Simulation summary

We ran r2SCAN+rVV10 on WSi₂ (001) [I4/mmm]/BaNiO₃ (112̄0) [P6₃/mmc] (remark: this method failed a lab check: work of separation) and found that its work per unit area to separate the interface into two free surfaces is 3.14 J/m2.
We ran r2SCAN+rVV10 on P63/mmc WS2(0001) on P-4m2 Si3Ge(112) [diamond structure (110)] and found that its work per unit area to separate the interface into two free surfaces is 0.27 J/m2, its d_min (film–substrate) is 3.19 Å and its interface dipole is 0.03 eV.